| Compound | Symmetry | Theory | Result |
|---|---|---|---|
| La6CoCl11 | P4_2/n | r²SCAN+rVV10 | heat of formation -2.40 eV per atom |
| Ba3Al2P4 | C2/c | r²SCAN with spin–orbit coupling | valence-band spin splitting 0.00 meV; valence-band spin-splitting constant 0.00 eV Å; spin-orbit-induced spin splitting in the conduction band 0.00 meV; CB spin-splitting coefficient α 0.00 eV Å |
| Sr3Pd6Ga2 | Im-3m | r²SCAN | bulk modulus B0 78 GPa |
| Rb2SrCeO4 | P2/m | r²SCAN shifted to the HSE06 gap | static refractive index n(0) 1.84; high-frequency dielectric constant 3.37; index of refraction at 589 nm 1.88; birefringence Δn at long wavelengths 0.130; birefringence at 589 nm 0.144; V-number 30 |
| TaNiRuZn | F-43m | r²SCAN | ε2^inter(0.5 eV) 53; ε2^inter(0.75 eV) 29; ε2^inter(1 eV) 9.1; ε2^inter(1.25 eV) 16; ε2^inter(1.5 eV) 26; ε2^inter(2 eV) 26 |
| CdThMo3O12 | P63/m | r²SCAN | bulk modulus B0 37 GPa |
| SrPd4Si | Pmma | r²SCAN | optical absorption per unit volume of a small spherical particle in water between 400 and 700 nm 19 μm²/μm³; optical absorption per unit volume of a small spherical particle in water between 700 and 1350 nm 4.8 μm²/μm³ |
| CaBi3O7 | Pnma | HSE | theoretical electronic band gap 0.00 eV |